{"compound": "elementary step *Hf(NH)F4 → *Hf(HF)NF3 on the Hf/N-terminated (100) surface of HfN", "method": "harmonic transition-state theory on RPBE//rev-vdW-DF2", "remark": "no saddle, and the path may rise further", "log10(kf/s⁻¹) at 200 °C": -21.1, "log10(kf/s⁻¹) at 300 °C": -14.9, "log10(kf/s⁻¹) at 400 °C": -10.5, "log10 kb(300 °C) in s⁻¹, backward reaction": 9.1}
{"compound": "amorphous In-Zn oxide (In:Zn = 1:3)", "system": "In atom (bonded to 6 O at 2.07 to 2.37 Å), defect-free, quenched sample 6", "method": "HSE06 on r2SCAN geometries", "remark": "such values missed their lab check, which had only other elements; a learned potential made the glass", "C_Q(¹¹⁵In) [MHz]": -241}
{"compound": "magnesia", "system": "substitutional Li on the Mg site adjacent to substitutional Li on the Mg site, charge -1, spin 1/2, about C2v symmetry, nucleus: Mg with 6 O at 2.09 to 2.17 Å, 4.59 Å from the atom with the most spin, mean of 2 alike", "method": "hybrid DFT (HSE06)", "remark": "HSE06, which gave the structure, may spread the hole too far; the isotropic part lacks core polarization", "²⁵Mg isotropic hyperfine coupling constant [MHz]": 0.57, "anisotropic ²⁵Mg hyperfine coupling constant b (A∥ = a + 2b) [MHz]": -0.13}
{"compound": "AlN", "space_group": "F-43m", "system": "interstitial Na at the intrinsic stacking fault on (111), charge +1, relative to its lowest site in the bulk on the polar fault's lower-energy side", "method": "r2SCAN (VASP)", "remark": "not checked against measurements; uncertain by about 0.02 eV from the potential step across the fault", "site energy at 11.0 Å from the fault center toward the cation face, next to 4 Al and 6 N [eV]": 0.003, "relative energy of the site coordinated by 4 N, 11.6 Å from the fault centre towards the cation-terminated face [eV]": 0.091, "E_site (13.6 Å from the fault midplane toward the anion face, neighbors: 4 N) [eV]": 0.605}